Calculated properties

* Zr<sub>2</sub>TaRh (space group P4/mmm, #123), Zr<sub>Ta</sub> (q = 0) defect, 32-atom cell: r2SCAN+SOC density of states within about 0.4 eV of the Fermi energy 0.848 states/eV per atom
* Ca<sub>3</sub>PtGa<sub>3</sub>Sn<sub>2</sub> (space group P31m, #157), Zn<sub>Sn</sub> defect, 1 in 6: DFT-PBEsol density of states within about 0.4 eV of the Fermi energy 0.401 states/eV per atom
* CaYPd6 (space group P-6m2), neutral Pd vacancy (site 2 of 2), 24-atom cell: DFT-r2SCAN density of states within about 0.4 eV of the Fermi energy 0.542 states/eV per atom
* Sc<sub>3</sub>Se (space group P1, #1), V<sub>Sc</sub> (q = 0) defect (14-fold site), 32-atom cell: HSE12 density of states within about 0.4 eV of the Fermi energy 0.671 states/eV per atom
* TaMoN (space group P4/nmm, #129), Na<sub>Mo</sub> defect, 1 in 8: DFT-HSE06 density of states within about 0.4 eV of the Fermi energy 0.238 states/eV per atom
* Y<sub>2</sub>Pt<sub>5</sub>Cu<sub>5</sub> (space group Pmmm, #47), Pt<sub>Cu</sub> (q = 0) defect (next to 3 Cu and 5 Pt), 24-atom cell: DFT-r2SCAN density of states within about 0.4 eV of the Fermi energy 0.390 states/eV per atom
* Y4AsPSe2 (space group P2/m), Te substituting for P, 1 in 4: DFT-PBEsol density of states within about 0.4 eV of the Fermi energy 0.333 states/eV per atom
* B2 CoAl (space group Pm-3m, #221), Mo<sub>Co</sub> defect, 1 in 16: DFT-HSE06 density of states within about 0.4 eV of the Fermi energy 0.189 states/eV per atom
* Sc3ZnGa2 (space group P-3m1), Sn substituting for Ga (site 2 of 3), 1 in 12: DFT (LDA) density of states within about 0.4 eV of the Fermi energy 0.596 states/eV per atom
* A15 Cr<sub>3</sub>Ge, Ga<sub>Cr</sub> defect, 1 in 24: DFT-PBEsol density of states within about 0.4 eV of the Fermi energy 0.778 states/eV per atom
* Li3BaTa4O12 (space group Im-3), neutral Li vacancy, 40-atom cell: r2SCAN+rVV10 (remark: doubtful: the average over energy may be far from the value at the Fermi level itself, and can even change the other way) density of states within about 0.4 eV of the Fermi energy 0.106 states/eV per atom
* V4Ru3Co (space group P4/mmm), Mo substituting for Ru (8-fold site), 1 in 12: DFT-PBEsol density of states within about 0.4 eV of the Fermi energy 1.276 states/eV per atom, spin polarization around the Fermi energy -0.09 %, net spin magnetic moment per cell 6.931 μ_B, largest atomic spin magnetic moment 0.990 μ_B
* TiMo<sub>2</sub>VS<sub>8</sub> (space group P3m1, #156), Sc<sub>Mo</sub> defect (site 1 of 2), 1 in 6: DFT-r2SCAN density of states within about 0.4 eV of the Fermi energy 0.298 states/eV per atom, spin polarization around the Fermi energy -5.72 %, net spin magnetic moment per cell 2.878 μ_B, largest atomic spin magnetic moment 1.009 μ_B
* RbPd<sub>2</sub>F<sub>5</sub> (space group Imma, #74): DFT-PBEsol density of states within about 0.4 eV of the Fermi energy 0.543 states/eV per atom
* α-MoB<sub>2</sub> (space group P6/mmm, #191), C<sub>i</sub> (q = 0) defect, 24-atom cell: AM05 density of states within about 0.4 eV of the Fermi energy 0.350 states/eV per atom
* ZrTaIr6 (space group P4/mmm): DFT-HSE06 density of states within about 0.4 eV of the Fermi energy 0.346 states/eV per atom
* delafossite PdCoO<sub>2</sub>, Co<sub>Pd</sub> (q = 0) defect, 28-atom cell: DFT-r2SCAN density of states within about 0.4 eV of the Fermi energy 0.182 states/eV per atom, spin polarization around the Fermi energy 3.13 %, net spin magnetic moment per cell 2.762 μ_B, largest atomic spin magnetic moment 2.341 μ_B
* ordered AlP<sub>0.5</sub>As<sub>0.5</sub> (space group R-3m, #166): rMS-RPBEl density of states within about 0.4 eV of the Fermi energy 0.297 states/eV per atom
* HfNbMnCo (space group F-43m, #216), O<sub>i</sub> (q = 0) defect, 32-atom cell: DFT-PBEsol density of states within about 0.4 eV of the Fermi energy 0.746 states/eV per atom, spin polarization around the Fermi energy 18.79 %, net spin magnetic moment per cell 7.891 μ_B, largest atomic spin magnetic moment 0.900 μ_B
* Ti<sub>2</sub>MoAl<sub>5</sub> (space group P4/mmm, #123), Mo<sub>Ti</sub> (q = 0) defect (site 2 of 2), 32-atom cell: HISS density of states within about 0.4 eV of the Fermi energy 0.293 states/eV per atom
* MgZrRh (space group Pnma, #62), Pd<sub>Rh</sub> defect, 1 in 8: optB88-vdW density of states within about 0.4 eV of the Fermi energy 0.610 states/eV per atom
* Ca2LaAlN (space group P4/mmm), neutral La-on-Ca antisite, 30-atom cell: DFT (LDA) density of states within about 0.4 eV of the Fermi energy 0.718 states/eV per atom
* Pd<sub>5</sub>Cu<sub>5</sub>B<sub>2</sub> (space group F-43m, #216), O<sub>B</sub> defect, 1 in 4: DFT-r2SCAN density of states within about 0.4 eV of the Fermi energy 0.320 states/eV per atom
* L10 AuCu, Ge<sub>Au</sub> defect, 1 in 16: DFT (LDA) density of states within about 0.4 eV of the Fermi energy 0.291 states/eV per atom
* Fe<sub>6</sub>AlSn (space group P4/mmm, #123): DFT-r2SCAN density of states within about 0.4 eV of the Fermi energy 0.743 states/eV per atom, spin polarization around the Fermi energy -52.54 %, largest atomic spin magnetic moment 2.694 μ_B
* Mg<sub>3</sub>PdAl<sub>3</sub>Sn<sub>2</sub> (space group P-62m, #189): DFT-PBEsol density of states within about 0.4 eV of the Fermi energy 0.282 states/eV per atom, maximum phonon frequency at Γ (simulation cell) 304.2 cm^-1
* Ba<sub>4</sub>Zn (space group I4/m, #87): DFT-PBEsol density of states within about 0.4 eV of the Fermi energy 1.220 states/eV per atom
* TaMo4CN4 (space group P3m1): r2SCAN+D3(BJ) density of states within about 0.4 eV of the Fermi energy 0.391 states/eV per atom
* TiCo<sub>4</sub>Cu (space group F-43m, #216), Zn<sub>Cu</sub> defect, 1 in 4: DFT-PBEsol density of states within about 0.4 eV of the Fermi energy 1.218 states/eV per atom, spin polarization around the Fermi energy -49.68 %, largest atomic spin magnetic moment 1.079 μ_B
* HfIrCuAl (space group F-43m, #216), Zr<sub>Hf</sub> defect, 1 in 8: DFT-HSE06 density of states within about 0.4 eV of the Fermi energy 0.498 states/eV per atom
* RhBi4 (space group C2/m), neutral Rh vacancy, 30-atom cell: DFT-HSE06 density of states within about 0.4 eV of the Fermi energy 0.464 states/eV per atom
* HfNb<sub>2</sub>Sb (space group Cmcm, #63), Sn<sub>Sb</sub> defect, 25% Sn: rev-vdW-DF2 density of states within about 0.4 eV of the Fermi energy 0.750 states/eV per atom